First-principles data

## (-111) surface of monoclinic HfO2, hydroxylated with 2.3 terminal and 2.3 bridging OH per nm², reaction O-H* + O-SiH2(NEt2)* → (O)2SiH2* + HNEt2 (later ligand exchange; following O-H* + SiH2(NEt2)2 → O-SiH2(NEt2)* + HNEt2; the grafted Si is bonded to one O of the surface), calculated in a cell of 1.31 square nanometers
transition-state theory on r2SCAN+rVV10 results
remark: this method missed its lab check on barriers; other bonds change too; the products lie above the transition state
log10 of the rate constant of crossing the barrier in s⁻¹ (100 °C): 4.5
log10 of the rate constant of crossing the barrier in s⁻¹ (200 °C): 6.3
log10 of the rate constant of crossing the barrier in s⁻¹ (300 °C): 7.5
log10 of the rate constant of crossing the barrier in s⁻¹ (400 °C): 8.3

## ScF3(100) at its fivefold site, ligand transfer F* + HCOOH → HCOO* + HF, which hands HCOO to a top Sc atom (originally bonded to 5 F), 1.62 nm² cell
transition-state theory on HSE06-D3(BJ)//r2SCAN+rVV10 results
remark: r2SCAN+rVV10 missed its lab check on barriers; a lower path may exist
log10 of the rate constant of crossing the barrier in s⁻¹ (from the adsorbed state, 150 °C): -9.5
log10 of the rate constant of crossing the barrier in s⁻¹ (from the adsorbed state, 250 °C): -5.3
log10 of the rate constant of crossing the barrier in s⁻¹ (from the adsorbed state, 350 °C): -2.5

## Si2N2O (amorphous, surface groups per nm²: 1.7 NH2, 3.4 OH, 3.4 NH), etch step (*NH)2(*O)SiF + HF(g) → (*NH)2SiF2 + *OH (HF breaking the Si-O back bond), at the Si initially coordinated to one F (1.59 Å), one O (1.64 Å) and two N (1.69, 1.71 Å), cleavage of its 1.64 Å bond, 1.18 nm² surface cell
transition-state theory on rev-vdW-DF2//r2SCAN+rVV10 results
remark: r2SCAN+rVV10 missed its lab check on barriers; a higher saddle may lie on the way; its edge-sharing tetrahedra may be unusually reactive; one patch of a glass that a learned potential made; one site of one small amorphous model; the surface is metastable, as it has a lower form
log10 of the rate constant of crossing the barrier in s⁻¹ (from the adsorbed state, 25 °C): -17.3
log10 of the rate constant of crossing the barrier in s⁻¹ (from the adsorbed state, 250 °C): -4.3
log10 of the rate constant of crossing the barrier in s⁻¹ (from the adsorbed state, 600 °C): 2.6

## hydroxylated wurtzite ZnO(0001) with 5.6 bridging OH/nm², reaction O-H* + AlMe2(OiPr) → O-AlMe(OiPr)* + CH4 (first ligand exchange), cell cross-section 1.08 nm² parallel to the surface
transition-state theory on rev-vdW-DF2//r2SCAN+rVV10 results
remark: r2SCAN+rVV10 missed its lab check on barriers; the polar slab has an unscreened field
log10 of the rate constant of crossing the barrier in s⁻¹ (from an intermediate, 100 °C): 0.5
log10 of the rate constant of crossing the barrier in s⁻¹ (from an intermediate, 200 °C): 3.1
log10 of the rate constant of crossing the barrier in s⁻¹ (from an intermediate, 300 °C): 4.8
log10 of the rate constant of crossing the barrier in s⁻¹ (from an intermediate, 400 °C): 6.0

## (101)-oriented alpha-cristobalite SiO2 with a silanol number of 4.9 OH/nm2 (all single silanols), reaction Y-O-H* + Ti(OMe)4 → Y-O-Ti(OMe)3* + MeOH (next cycle's ligand exchange; following O-H* + YCp3 → O-Y(C5H5)2* + CpH and then O-Y(C5H5)2* + H2O → O-Y(C5H5)(OH)* + CpH and then O-Y(C5H5)(OH)* + H2O → O-Y(OH)2* + CpH; the grafted Y is bonded to three O and one OH of the surface), calculated in a cell of 1.63 square nanometers
transition-state theory on rev-vdW-DF2//r2SCAN+rVV10 results
remark: r2SCAN+rVV10 missed its lab check on barriers; a surface group had already gained or lost an atom, unlike in the equation; the products lie above the transition state; the reference surface relaxed to a lower form; the starting fragment isn't quite the equation's
log10 of the rate constant of crossing the barrier in s⁻¹ (from the adsorbed state, 100 °C): 2.8
log10 of the rate constant of crossing the barrier in s⁻¹ (from the adsorbed state, 200 °C): 4.9
log10 of the rate constant of crossing the barrier in s⁻¹ (from the adsorbed state, 300 °C): 6.2
log10 of the rate constant of crossing the barrier in s⁻¹ (from the adsorbed state, 400 °C): 7.2

## β-Si3N4(0001) bearing 6.0 NH2 groups and 6.0 NH groups per nm², reaction N-WCl4* + N2H4 → N-WCl3(NHNH2)* + HCl (co-reactant's ligand exchange; following N-H* + WCl5 → N-WCl4* + HCl; the grafted W is bonded to one N of the surface; one surface proton has also moved), cell cross-section 1.50 nm² parallel to the surface
transition-state theory on rev-vdW-DF2//r2SCAN+rVV10 results
remark: r2SCAN+rVV10 missed its lab check on barriers; a lower path may exist; the products lie above the transition state
log10 of the rate constant of crossing the barrier in s⁻¹ (from the adsorbed state, 400 °C): 6.1

## diamond(111) with H covering the rest of the surface, reaction SiH3* → SiH2* + H* (decomposition of an adsorbed fragment; the group's H moves to a surface C atom that is two bonds from its site) at two neighbouring top atoms (C-SiH3 and bare C), calculated in a cell of 0.88 square nanometers
transition-state theory on r2SCAN+rVV10 results
remark: this method missed its lab check on barriers
log10 of the rate constant of crossing the barrier in s⁻¹ (700 °C): 10.5
log10 of the rate constant of crossing the barrier in s⁻¹ (900 °C): 10.9
log10 of the rate constant of crossing the barrier in s⁻¹ (1100 °C): 11.2

## Ge(111), with one F on each top Ge atom, etch step (*Ge)3GeF + H2O(g) + H2O(g) → (*Ge)3Ge(OH) + HF(g) + H2O(g) (H2O replacing F, with a second H2O as the proton's relay), 1.25 nm² cell
transition-state theory on ωB97M-V//r2SCAN+rVV10 with a CCSD(T) cluster correction results
remark: r2SCAN+rVV10 missed its lab check on barriers; the products lie above the transition state
log10 of the rate constant of crossing the barrier in s⁻¹ (from the adsorbed state, 25 °C): 10.6
log10 of the rate constant of crossing the barrier in s⁻¹ (from the adsorbed state, 250 °C): 11.6
log10 of the rate constant of crossing the barrier in s⁻¹ (from the adsorbed state, 600 °C): 12.0

## θ-TaN(0001) with 1 ML NH on the bulk-continuation N sites, reaction N-TaCl4* + H → N-TaCl3* + HCl (ligand's removal by a hydrogen atom; following N-H* + TaCl5 → N-TaCl4* + HCl; the grafted Ta is bonded to one N of the surface), cell cross-section 0.89 nm² parallel to the surface
transition-state theory on r2SCAN+rVV10 results
remark: not checked against measurements
log10 of the rate constant of crossing the barrier in s⁻¹ (from the adsorbed state, 100 °C): 10.0

## otherwise H-terminated GaN(0001), reaction NH3(g) + CH3* → NH2* + CH4(g) (exchange with a surface group; the molecule's H atom bonds to the surface group's C atom, and the rest of the molecule stays on the surface) at a surface Al atom next to Ga, θ_H = 0.75 ML, neighbouring Ga site occupied by H, cell area 1.05 nm²
transition-state theory on r2SCAN+rVV10 results
remark: not checked against measurements
log10 of the rate constant of crossing the barrier in s⁻¹ (from the adsorbed state, 700 °C): 7.3
log10 of the rate constant of crossing the barrier in s⁻¹ (from the adsorbed state, 900 °C): 8.2
log10 of the rate constant of crossing the barrier in s⁻¹ (from the adsorbed state, 1100 °C): 8.9